Calculated properties

According to detailed balance with unit sticking on rev-vdW-DF2, the cyclic adsorbate cyclo[CH₂CH₂CH₂CHCH] on a Mo(110) slab (remark: this method missed its lab check on binding energies) has a log10(k_des/s⁻¹) at 200 °C of -1.8, a log10(k_des/s⁻¹) at 300 °C of 1.6 and a log10(k_des/s⁻¹) at 400 °C of 4.0. At the PBEsol ΔSCF on HSE06 geometries level, an O atom (bonded to 3 Al at 1.83 to 1.90 Å; 2.5 Å from the defect's centre; 1.3 Å into the amorphous Al2O3 from the interface at the N face (000-1) of Al0.25Ga0.75N) at an O vacancy (charge 0; 3.2 Å into the amorphous Al2O3 from the interface at the N face (000-1) of Al0.25Ga0.75N) in a stack of Al₂O₃ on (0001) Al₀.₂₅Ga₀.₇₅N (remark: atoms' shifts narrowly missed their lab check; one small model of the interface; the glass has partly ordered) shows an O 1s core-electron binding energy shift (ΔCEBE), zeroed at the interior average of the amorphous Al₂O₃ film without the defect of 0.23 eV, an initial-state term of the O 1s XPS chemical shift, measured from the mean peak position within the amorphous Al₂O₃ layer of the model without the defect of 0.71 eV and a final-state contribution to the O 1s core-level shift relative to the mean line inside defect-free amorphous Al₂O₃ of -0.48 eV. According to r2SCAN molecular dynamics, the recoil ejection of O from the surface of initially bare TiN(100), then modified (N replaced by O: 5.6 per nm²) (kick along the outward normal to the O atom, which has 5 O-Ti bonds to the surface and lies 0.16 Å below the highest atom, 0.71 nm² cell at 0 K, one trajectory after a recoil of 9.549 eV) has a largest force drawing O back toward the surface of 3.76 eV/Å, a vertical rise Δz of O at maximum force of 1.70 angstrom, an angle between the flight direction and the surface normal as the O comes clear of 0 degrees, an E_kin,∥(O) on clearing the surface of 0.00 eV, a slab kinetic energy as the O atom clears the surface of 0.33 eV and a largest displacement of any substrate atom when the oxygen atom breaks free of the surface of 0.17 angstrom. At the DFT (LDA) level, an α-In₂Se₃-type In₂S₃ bilayer with AbBcA BaCcB stacking and the fourfold-coordinated cations of both layers away from the interface (stacking listed bottom to top, anions in uppercase) (remark: not checked against measurements; a layer's own planes slip at some shifts, so it may keep its form only by symmetry) shows a distance from the top atomic plane of the lower layer to the bottom atomic plane of the upper layer of 2.765 angstrom, a Δφ (electrostatic potential in vacuum, above minus below) of 17.6 mV, an interlayer shear mode frequency in the rigid-layer approximation of 16.4 cm⁻¹, a layer-breathing phonon frequency with the layers treated as rigid of 26.9 cm⁻¹ and a ΔV (electrostatic potential averaged over atomic sites, top layer − bottom layer) of 17.3 mV. At the r2SCAN on HSE06 geometries level, the Al-O pair (Al_Si–Oᵢ) in 4H-SiC [P6₃mc, hexagonal] (4H polytype, quasi-cubic silicon site, 0 charge state, spin-1/2, approximately Cs symmetry) shows a total aluminum spin population of 0.01 electrons, a total carbon spin population of 0.85 electrons, a total oxygen spin population of 0.08 electrons and a total silicon spin population of 0.06 electrons. At the ωB97X-D3(BJ) level, the gas-phase reaction CH3C(O)OH + SiF(OSiH3)3 → HF + Si(OSiH3)3(OC(O)(CH3)) (second reactant: a molecular model of a fluoride; surface modeled: silica) shows a length of the first reactant's hydrogen–oxygen bond undergoing reaction of 0.97 angstrom, a Mayer bond order (MBO) of the reactive H–O bond in the first reactant of 0.95, a second reactant's reacting Si–F bond length of 1.58 angstrom, a MBO(Si–F) for the reacting bond in the second reactant of 1.22 and a second reactant's Hirshfeld charge on the reaction-site silicon atom of 0.63 e. At the hybrid DFT (HSE06) level, polar orthorhombic (Pca21) ZrO2 with N on 1.56% of the anion sites and F on 1.56% of the anion sites (stress-free, Zr32O62NF cell) (remark: not checked against measurements) shows an arithmetic mean of the Voigt and Reuss bulk moduli of 210 GPa and a shear modulus (Voigt–Reuss–Hill average) of 108 GPa. According to PBE0-D3(BJ)/SMD//B3LYP-D4, water attack on SiH(SiH₃)₂-H (a cluster analogue of silicon) with Si–H bond rupture in aqueous media (direct mechanism in pure water, no adduct, 4 extra explicit H2O, alternative to the lowest-energy path found) (remark: this method missed its lab check) has a ΔG‡(25 °C, largest rise from reactants or any earlier minimum) of 121.1 kJ/mol. At the LAK on r2SCAN geometries level, an O atom (bonded to 2 In and 1 Zn; 2.47 Å from the defect) at an O vacancy holding two H (charge +2; as one H on metal and a hydroxyl; the missing O was bonded to 3 In; nearest metals In at 2.0 Å, In at 2.3 Å, In at 2.6 Å, In at 2.9 Å and In at 3.3 Å) in In-Ga-Zn oxide (amorphous, 5:1:6 metal atomic ratio) (remark: such values missed their lab check; a learned potential made the glass) shows a ¹⁷O NMR quadrupolar coupling parameter C_Q of -4.73 MHz. According to r2SCAN+rVV10, HfCp(NMe2)3 adsorbed on Si(110), with one H on each top Si atom (molecular adsorbate, areal density 0.80 nm⁻²) (remark: not checked against measurements) has an E_slab+ads − E_slab − E_ads,free of -0.60 eV. At the DLPNO-CCSD(T)/CBS//B3LYP-D4 plus ωB97M-V/SMD solvation level, the aqueous cleavage of the Si-Si bond of SiH2(OH)-SiH3 (a cluster model of silicon) by HF2⁻ (3 further explicit waters, etchant at 1 mol/L, associative path) (remark: this method missed its lab check) shows a ΔG(separated reactants → reactant complex) at 25 °C of 21.4 kJ/mol, a G_rel of the 1st TS (forming Si–F bond, 25 °C, zero at separated reactants) of 58.3 kJ/mol, a ΔG(INT1, adduct) at 25 °C relative to separated reactants of 37.2 kJ/mol, a Gibbs free energy of TS2 (Si–Si bond cleavage) relative to the separated reactants at 25 °C of 70.6 kJ/mol, a ΔG of the second intermediate vs. separated reactants (bond broken, new group bound to the center, 25 °C) of 60.8 kJ/mol and a ΔG‡ for H transfer via TS3 measured from the separated reactants at 25 °C of 64.3 kJ/mol. At the harmonic transition-state theory on rev-vdW-DF2 level, the elementary step CH₃NH* → CH₂NH* + H* at the Al/Co-terminated (110) surface of CoAl (remark: this method missed its lab check on barriers) shows a log10(k1/s⁻¹), forward step, T = 200 °C of 9.1, a log10(k1/s⁻¹), forward step, T = 300 °C of 9.7, a log10(k1/s⁻¹), forward step, T = 400 °C of 10.2 and a log10 of the backward rate constant in site⁻¹ s⁻¹ at 300 °C and unit coverages of 3.2. According to LAK on r2SCAN geometries, an O atom (bonded to 2 In and 2 Zn; 3.12 Å from the defect) at an O vacancy (charge 0; the missing O was bonded to 1 In and 2 Ga; nearest metals Ga at 1.6 Å, Ga at 1.8 Å, In at 2.3 Å, Zn at 2.9 Å and Zn at 3.0 Å) in InGaZnO₄ with an amorphous structure (remark: such values missed their lab check; a learned potential made the glass) has a ¹⁷O NMR quadrupolar coupling parameter C_Q of 1.85 MHz. According to PBEsol on HSE06 geometries, a vacancy of N next to interstitial H in β-Si3N4 [P63/m] (charge +1, spin 1/2, on the N site with 3 Si at a mean 1.73 Å, about Cs symmetry, nucleus: N with 3 Si at 1.70 to 1.73 Å, 4.67 Å from the atom with the most spin) (remark: this charge is never the stable one) has an isotropic hyperfine parameter A_iso of ¹⁴N of 11.3 MHz, a nitrogen-14 anisotropic hyperfine parameter (A∥ − a)/2 of 1.94 MHz, a ¹⁴N quadrupole coupling constant e²qQ/h of -1.91 MHz and a Voronoi atomic spin population ρ of 0.038 electrons. According to r2SCAN molecular dynamics, one impact of a neutral 8 eV He atom on bare W(100) (incident along the normal, on a line that passes 0.55 Å from W at the top and 1.49 Å from W 1.5 Å below the top, slab at 0 K, depths below the host's highest atom, negative above it) (remark: one trajectory, not a mean) has a distance from the impinging particle to its closest neighbor after 20.4 fs of simulation time of 2.13 angstrom, a distance from the impinging particle to its closest neighbor after 24 fs of simulation time of 2.61 angstrom, a distance from the impinging particle to its closest neighbor after 27.4 fs of simulation time of 2.95 angstrom, a distance from the impinging particle to its closest neighbor after 30.9 fs of simulation time of 3.38 angstrom and a distance from the impinging particle to its closest neighbor after 34.3 fs of simulation time of 3.67 angstrom. According to transition-state theory on optB88-vdW//r2SCAN+rVV10, the reaction [C4H9O3P]H* + Mo(NtBu)2(NMe2)2 → [C4H9O3P]Mo(NtBu)2(NMe2)* + HNMe2 (Mo(NtBu)2(NMe2)2 = bis(tert-butylimido)bis(dimethylamido)molybdenum) at a full inhibitor layer of butylphosphonic acid (bound by BuPO3H2 + OH* → PC4H10O3* + H2O; 5.4 per nm²) on amorphous Al₂O₃ with 7.2 OH/nm² (1.11 nm² slab cell, gas phase at 10 Pa) (remark: not checked against measurements; one patch of a glass that a learned potential made; the reference layer relaxed to a lower form; the slab has a lower form; with estimated vibrations) has a log10 of the fraction of impinging molecules that react at 250 °C of -7.7. At the HSE06-D3(BJ)//r2SCAN+rVV10 level, the reaction O-H* + SiHMe(OEt)2 → O-SiHMe(OEt)* + EtOH (first ligand exchange) on amorphous SiO₂ with 4.1 OH/nm² (1.45 nm² surface cell) (remark: not checked against measurements; one patch of a glass that a learned potential made) shows an adsorption energy before reaction, E(adsorbed) − E(separated) of -1.38 eV, an energy of the separated products relative to the separated reactants of -0.81 eV, an energy change from the separated reactants to the separated products, at the energetically preferred site found of -0.97 eV, an energy of the adsorbed products relative to the separated reactants, before desorption of -1.35 eV and a desorption energy of the gas-phase product of 0.54 eV. At the scalar-relativistic LDA level, a single gas-phase pair of neutral F and Lu atoms (head-on impact, CM-frame energies, lowest electronic state obtained) (remark: not checked against measurements) shows a minimum approach distance at an energy of 1000 eV of 0.4874 angstrom and a minimum approach distance at an energy of 3000 eV of 0.3338 angstrom. At the ωB97M-V//ωB97X-D3(BJ) level, the gas-phase dissociation SiCl2(NMe2)2 → SiCl(NMe2)2 + Cl (remark: not checked against measurements) shows a D_0 of 5.03 eV. According to DFT (r2SCAN), Cl-for-Ni substitution at the (101) twin boundary of MnP-structure NiSi (solute concentration per unit boundary area: 0.99 nm⁻²) (remark: a lower structure may exist) has a shortest Cl-Ni contact of 2.22 angstrom, a Bader partial charge on the Cl solute of -0.59 e and an additional expansion perpendicular to the boundary plane vs. the clean boundary of 0.08 angstrom. At the r2SCAN + a Boltzmann size-effect model level, L12 Ag₃Mg ((111)-oriented single crystal, current in the (111) plane at 90° to [101̄], completely diffuse boundary scattering at the surfaces) (remark: not checked against measurements; its bulk resistivity comes from a calculation that missed its lab check) shows a ρ(295 K) of a square wire, w = h = 5 nm of 21.6 μΩ-cm, a ρ(295 K) of a square wire, w = h = 10 nm of 12.2 μΩ-cm and a ρ(295 K) of a square wire, w = h = 20 nm of 7.48 μΩ-cm. According to r2SCAN+rVV10, HNMe2 adsorbed on hydroxylated bixbyite In2O3(111), with 3.4 bridging OH per nm² (molecular adsorbate, areal density 0.56 nm⁻²) has a deformation energy of the substrate of 0.26 eV, a ΔE_def of the adsorbate of 0.05 eV, an adsorbate-slab interaction energy, excluding deformation energies of -1.67 eV and an E_ads,nl (nonlocal dispersion part of the adsorption energy) of -0.33 eV. At the transition-state theory on rev-vdW-DF2//r2SCAN+rVV10 level, the reaction C2H3O2* → C2H3O* + O* at a full inhibitor layer of acetic acid (bound by AcOH → C2H3O2* + ½ H2; 7.6 per nm²) on bare Ru(0001) (1.57 nm² cell) (remark: r2SCAN+rVV10 missed its lab check on layers' densities and losses; other bonds change too) shows a base-10 logarithm of the forward rate constant in s⁻¹ at 250 °C of -12.3. At the ωB97M-V//ωB97X-D3(BJ) level, the gas-phase electron-impact dissociative ionization Sn(O₂CH) + e⁻ → O₂CH⁺ (rearranged) + Sn + 2e⁻ (remark: not checked against measurements; an atom's spin-orbit lowering may be too small) shows a thermochemical threshold at 0 K of 11.59 eV.